diamond-cubic Ge in Fd-3m, S<sub>Ge</sub>, charge-neutral | r2SCAN meta-GGA (remark: rough, as its electronic state depends on the k-points; sensitive to a small gap between the defect's levels) | bond-stretching force constant k between S and its nearest Ge neighbor 2.1 eV/Å² | k<sub>stretch</sub>(S–Ge) for the 2nd–4th closest Ge atoms to S 0.9 eV/Å²